First-principles data

crystal  space group  system  method  enthalpy relative to the diamond structure [meV/atom]
4H-germanium  P6_3/mmc, #194  under 8 GPa  rSCAN  10.69